We ran GGA-PBEsol on W$_3$Zn$_3$O$_8$ (space group R$\bar{3}$m) and found that its energy of formation is -1.6 eV per atom.

When Au$_2$Ag$_2$Sn (space group C2/c) is calculated with r2SCAN+SOC (remark: doubtful: it includes the strain energy of another functional's geometry), the energy of formation is 0.0 eV per atom.

We ran PET-OMat-S (machine-learned potential) on V$_{12}$W$_2$SiGe (space group Fm$\bar{3}$) and found that its energy of formation is -0.2 eV per atom.

We ran GGA-PBEsol on TiNi$_6$Ge$_6$ (space group P6/mmm) and found that its energy of formation is -0.4 eV per atom.